Calculated properties

formula, space group, theory, result, experimental value
scheelite-type PbMoO4, -, r2SCAN meta-GGA, formation energy -1.97 eV/atom, "formation enthalpy -1051.9 kJ/mol (wulfenite, 298.15 K)"
Sr3Ga3TaSi2O14, "P321, no. 150", r2SCAN meta-GGA, density 5.11 g/cm³; energy above competing phases -19 meV/atom; cohesive energy 6.01 eV/atom, "density 5.12 g/cm³ (langasite type, single crystal, 298 K)"